DFT results

We ran DFT (PBEsol) on AlBAs2 (P-4m2) and found that its volume is 18.0 Å³/atom.